compound & symmetry & case & method & remark & E$_f$ [eV atom⁻¹] \\
\hline
strontium tin oxide (SrSnO$_3$) & #74 & - & optB86b-vdW & doubtful: it includes the strain energy of another functional's geometry & -2.47 \\
MoW2N3 & R32 & - & r2SCAN meta-GGA & - & -0.25 \\
GeP & - & sheet & r2SCAN meta-GGA & doubtful: it includes the strain energy of another functional's geometry & 0.00 \\
NaCd$_2$Ga intermetallic & #216 & - & DFT (PBE) & - & -0.04 \\
CuPt-ordered GaAlAs2 & R3m & - & DFT-LDA & doubtful: it includes the strain energy of another functional's geometry & -0.38 \\
SnSiGe2 & R3m & - & DFT (PBE) & doubtful: it includes the strain energy of another functional's geometry & 0.09 \\
ordered Bi$_2$S$_{1.5}$Te$_{1.5}$ & #8 & - & r²SCAN+rVV10 & doubtful: it includes the strain energy of another functional's geometry & -0.34 \\
Ni2CuSn & Ama2 & - & DFT (PBE) & doubtful: it includes the strain energy of another functional's geometry & -0.05 \\
GaTaO4 & Cmc21 & - & DFT (PBE) & - & -2.26 \\
WHfS4 & Pmma & - & PET-OMat-S (machine-learned potential) & doubtful: it includes the strain energy of another functional's geometry & -0.98 \\
hafnium niobium sulfide (HfNbS$_4$) & #10 & - & PET-OMAD-S (machine-learned potential) & doubtful: it includes the strain energy of another functional's geometry & -1.31 \\
Ga2AlAs2Sb & Imm2 & - & LAK & doubtful: it includes the strain energy of another functional's geometry & -0.38 \\